When TiC/2.5 nm HfO2/0.7 nm SiO2 (O-plane vacancies: 3, contact-plane vacancies: 4, 2nd plane: 3 N + 1 O) is calculated with drift-diffusion with the PBEsol/HSE06 barrier, the threshold voltage is -0.207 V.

When ThTcRuP2 (space group I-4m2) is calculated with r²SCAN, the net magnetic moment μ is 0.00 Bohr magnetons per atom.

We ran r2SCAN+rVV10 on Rh7Si6Te8 (space group P21/c) and found that its D_calc is 7.74 g/cc, its decomposition energy (negative if stable) is 23 meV/atom, its atomisation energy per atom is 4.81 eV atom⁻¹ and its density of states at the Fermi level is 0.23 per eV per atom.

We ran r²SCAN on LaNi2 (space group P6/mmm) and found that its formation energy per atom is -0.26 eV atom⁻¹. Measurements on LaNi2 (phase not stated) find a formation enthalpy of -59.9 kJ/mol.

We ran GGA-PBE on B2 IrAl (space group Pm-3m) and found that its net magnetic moment μ is 0.00 Bohr magnetons per atom.

We ran r2SCAN+rVV10 on CsSrPd3Sb3 (space group C2/m) and found that its formation energy per atom is -0.71 eV atom⁻¹.

When BiIrTe (space group P21/c) is calculated with r2SCAN+rVV10, the net magnetic moment μ is 0.00 Bohr magnetons per atom.

We ran r²SCAN on La2RuRhGe2 (space group P-4m2) and found that its D_calc is 7.87 g/cc, its decomposition energy (negative if stable) is 14 meV/atom, its atomisation energy per atom is 5.42 eV atom⁻¹ and its density of states at the Fermi level is 0.53 per eV per atom.